DFT results

crystal, symmetry, system, method, result
WC, P-6m2, "copper atoms randomly occupying tungsten lattice sites, 11.8 defects per 100 lattice sites, i.e. 24% of the W sublattice", PBEsol, typical distance from Cu to the nearest Cu 2.76 Å; typical distance from Cu to the nearest W 2.75 Å; typical distance from Cu to the nearest C 2.13 Å; typical distance from W to the nearest W 2.81 Å; typical distance from W to the nearest C 2.12 Å; typical distance from C to the nearest C 2.73 Å
Rh, Fm-3m, "randomly placed Cu atoms on Rh sites, 12.0 per 100 lattice sites", PBEsol, typical distance from Cu to the nearest Cu 2.62 Å; typical distance from Cu to the nearest Rh 2.64 Å; typical distance from Rh to the nearest Rh 2.64 Å